DFT results

We ran DFT (PBEsol) on a neutral native Pd interstitial (Pd_{i}) in CdI2-type PdTe2 (27-atom cell) and found that its density of states within about 0.4 eV of the Fermi energy is 0.485 states/eV per atom.
When the (100) surface of Ti2NiSn [Ama2] (4.6 Å film) is calculated with r2SCAN meta-GGA, the electron work function is 4.31 eV.
When the rutile RhO2(0 0 1) surface (4.7 Å film) is calculated with DFT (PBE), the surface energy is 2.09 J m⁻².
When monoclinic LuGaO3 [C2/m] is calculated with DFT (PBEsol), the cell volume per atom is 12.9 Å^3/atom.
We ran MACE-MPA-0+D3(BJ) (machine-learned potential) on monoclinic InGa2Al3As5P [Cm] and found that its aggregate compressional wave velocity V_P is 5.327 km s⁻¹, its polycrystalline transverse sound velocity is 2.777 km s⁻¹ and its θ_D^el is 324.3 K.
We ran r2SCAN meta-GGA on Ta3NbN4O4 [P1] (remark: doubtful) and found that its directionally averaged hole effective mass (harmonic mean) is 1.237 mₑ.
When tetragonal In2AlSb3 [I-4m2] is calculated with DFT (PBE), the formation energy from the elements is -0.13 eV atom⁻¹.
When the monoclinic Nb3Mo4(1 0 0) surface [C2/m] (10.1 Å film) is calculated with DFT (PBE), the electron work function is 4.07 eV.
We ran PBE0@PBE on tetragonal HfZrGe2O8 [I-4m2] and found that its computed E_g is 6.78 eV.
When the hexagonal RhCo(10-10) surface [P63/mmc] (6.8 Å film) is calculated with WC, the density of states within about 0.2 eV of the Fermi energy is 1.423 states/eV per atom, the DOS spin polarization near E_F is -17.44 % and the largest local magnetic moment (spin contribution) is 1.864 μB.
We ran SevenNet-l3i5 (machine-learned potential) on trigonal CoCu3Sn4 [P-3m1] and found that its cell volume per atom is 18.6 Å^3/atom.
We ran HSE06@PBE on the tetragonal YZnAsO(1 0 0) surface [P4/nmm] (7.9 Å film) and found that its EA is 2.50 eV.
We ran DFT (PBE) on rhombohedral AgAlTe2 [R-3m] and found that its unit-cell parameter a is 4.092 angstrom and its unit-cell parameter c is 20.73 angstrom.
We ran PBE+D3 on monoclinic InSe [C2/m] (remark: doubtful: it includes the strain energy of another functional's geometry) and found that its formation energy from the elements is -0.53 eV atom⁻¹. In the lab, InSe (phase not stated) shows a formation enthalpy of -28 kcal/mol (298 K).
When the (11-20) surface of SrAu2 [P6/mmm] (9.6 Å film) is calculated with SevenNet-l3i5 (machine-learned potential), the surface energy is 0.55 J m⁻².
We ran DFT (PBEsol) on Si3CGe2 [P3m1] and found that its formation energy from the elements is 0.34 eV atom⁻¹.
When WTeMoO9 [Amm2] is calculated with WC (remark: doubtful: it includes the strain energy of another functional's geometry), the formation energy from the elements is -1.63 eV atom⁻¹.
When C-site Si (SiC) (site 2 of 2) in orthorhombic Ta3CN2 [Imm2] (25% Si) is calculated with r2SCAN meta-GGA, the density of states within about 0.4 eV of the Fermi energy is 0.398 states/eV per atom.
We ran PW91 on the (11-20) surface of δ-WN [P-6m2] (8.6 Å film) and found that its density of states within about 0.2 eV of the Fermi energy is 0.521 states/eV per atom.
We ran PBE+D3(BJ) on a 2D form of rhombohedral BiSbSeTe2 [R3m] (3 layers) (remark: doubtful) and found that its VBM depth below vacuum is 4.76 eV.
We ran r2SCAN+D3(BJ) on the (010) surface of Si2N2O [Cmc21] (5.5 Å film) (remark: doubtful: it includes the strain energy of another functional's geometry) and found that its surface energy is 2.42 J m⁻².
We ran PET-OMAD-S (machine-learned potential) on AgGaSeTe [P3m1] and found that its compression modulus is 66 GPa.
When trigonal KNa5Sb2 [P3m1] is calculated with DFT-LDA, the cell volume per atom is 29.6 Å^3/atom.
When SiO2 [C2] is calculated with DFT (PBEsol), the computed largest E_g near the Fermi energy is 5.688 eV and the computed ε(lowest unoccupied) − ε(highest occupied) is 5.688 eV. When SiO2 (phase not stated) is measured, the band gap is 9.0 eV (300 K).
We ran r2SCAN meta-GGA on high-temperature BaSiO3 (remark: doubtful: it includes the strain energy of another functional's geometry) and found that its formation energy from the elements is -3.26 eV atom⁻¹. When it is measured, the formation enthalpy is -1623.6 kJ/mol, or -3.3655 eV/atom (298 K).
We ran r2SCAN meta-GGA on cubic MgZn3S4 [P-43m] and found that its mixing enthalpy with respect to F-43m ZnS and F-43m MgS is 10.71 meV atom⁻¹.
We ran DFT (PBEsol) on Pt-site Cu (CuPt) in trigonal Cs2PtC2 [P-3m1] (1 in 6) (remark: doubtful: the moment doesn't fit the electron count, so bands are partly filled on this k-mesh) and found that its total magnetic moment per cell is 0.777 μB and its largest local magnetic moment (spin contribution) is 0.024 μB.
When Sn-site Sb (SbSn) (site 1 of 2) in tetragonal BeCdSn2P4 [I-4] (1 in 8) is calculated with DFT (PBE), the computed largest E_g near the Fermi energy is 0.578 eV and the computed ε(lowest unoccupied) − ε(highest occupied) is 0.000 eV.
When a neutral N vacancy in Zr4Al2CN [P-3m1] (32-atom cell, from the pure elements) is calculated with DFT (PBEsol), the defect formation enthalpy ΔH_f is 4.90 eV.
We ran DFT (PBE) on a neutral native Co interstitial (Co_{i}) in CaF2-type CoSi2 (24-atom cell) and found that its density of states within about 0.4 eV of the Fermi energy is 0.345 states/eV per atom.
When a 2D form of tetragonal CdCl2 [P-4m2] (5 layers) is calculated with r2SCAN+D3(BJ), the directionally averaged hole effective mass (harmonic mean) is 1.183 mₑ.
When In substituting for Hg (next to 1 Se and 5 Te) in SnHgSeTe [Pm] (under -1.6% of biaxial strain in the (100) plane ({100} on the underlying tetragonal axes), 1 in 8) is calculated with r2SCAN meta-GGA, the density of states within about 0.4 eV of the Fermi energy is 0.301 states/eV per atom.